Calculations on NbTaLa2O8 [No. 3] with TPSS (remark: doubtful: it includes the strain energy of another functional's geometry) yield a formation energy of -3.16 eV/atom. Experimentally, BP (F-43m) has a formation enthalpy of -29 kcal/mol (cubic, 295 K, from violet phosphorus). With DFT (PBEsol), we obtain for c-BP a formation energy of -0.44 eV/atom. Calculations on V4ScN5 [No. 123] with DFT (PBE) (remark: doubtful) yield a formation energy of -0.55 eV/atom. With DFT (LDA), we obtain for RhCoNiAl3 [Immm] (remark: doubtful: it includes the strain energy of another functional's geometry) a formation energy of -0.79 eV/atom. With DFT (LDA), we obtain for an isolated sheet of Sn2Zr2SSe7 [No. 8] (1 layer) (remark: doubtful: it includes the strain energy of another functional's geometry) a formation energy of -0.78 eV/atom. Calculations on InAlSc4N6 [No. 12] with DFT (PBE) (remark: doubtful: it includes the strain energy of another functional's geometry) yield a formation energy of -1.41 eV/atom. Calculations on an isolated sheet of Nb2PdS6 [No. 12] (1 layer) with DFT (LDA) (remark: doubtful: it includes the strain energy of another functional's geometry) yield a formation energy of -0.96 eV/atom. Calculations on SrBaTe4O12 [No. 38] with DFT (r2SCAN) yield a formation energy of -1.65 eV/atom. With DFT (PBEsol), we obtain for GeTiO3 [No. 148] a formation energy of -2.37 eV/atom. Calculations on TiHfCN [P4/mmm] with RPBE (remark: doubtful: it includes the strain energy of another functional's geometry) yield a formation energy of -1.19 eV/atom. With DFT (PBE), we obtain for fergusonite YNbO4 [C2/c] (remark: doubtful: it includes the strain energy of another functional's geometry) a formation energy of -3.20 eV/atom. With DFT (LDA), we obtain for Al2In3As2P3 [No. 8] (remark: doubtful: it includes the strain energy of another functional's geometry) a formation energy of -0.32 eV/atom. Calculations on GeSiO4 [No. 14] with SevenNet-0 (machine-learned potential) yield a formation energy of -2.13 eV/atom. With DFT (r2SCAN), we obtain for Ti2LaKO6 [No. 121] a formation energy of -3.36 eV/atom. Calculations on an isolated sheet of SnZrSe4 [No. 12] (1 layer) with DFT (r2SCAN) (remark: doubtful: it includes the strain energy of another functional's geometry) yield a formation energy of -0.92 eV/atom. Experimentally, CaBr2 (Pnnm) has a formation enthalpy of -680.4 kJ/mol, or -2.351 eV/atom (298 K). Calculations on CaCl2-type CaBr2 [No. 58] with MS2 (remark: doubtful: it includes the strain energy of another functional's geometry) yield a formation energy of -2.23 eV/atom. With DFT (PBE), we obtain for Zr3Te2S [No. 155] a formation energy of -1.05 eV/atom. With SevenNet-l3i5 (machine-learned potential), we obtain for BiCuO3 [No. 167] a formation energy of -0.75 eV/atom. With PET-OMAD-S (machine-learned potential), we obtain for Al2Ga2In4Sb3As5 [No. 8] a formation energy of -0.18 eV/atom. Calculations on Sn2Si9Ge [Fmm2] with PET-MAD-S 1.6 (machine-learned potential) yield a formation energy of 0.19 eV/atom. Experiment gives SrHfO3 (monoclinic) a formation enthalpy of -1827 kJ/mol. Calculations on tetragonal SrHfO3 [I4/mcm] with DFT (PBE) (remark: doubtful: it includes the strain energy of another functional's geometry) yield a formation energy of -3.44 eV/atom. With PET-MAD-S 1.6 (machine-learned potential), we obtain for ZrHf4N5 [No. 71] a formation energy of -1.93 eV/atom. Calculations on a sheet of In2SeS [Cm] (1 layer) with revPBE+D3(BJ) (remark: doubtful: it includes the strain energy of another functional's geometry) yield a formation energy of -0.47 eV/atom. With PW91, we obtain for SnSi2Ge3 [No. 36] (remark: doubtful: it includes the strain energy of another functional's geometry) a formation energy of 0.05 eV/atom.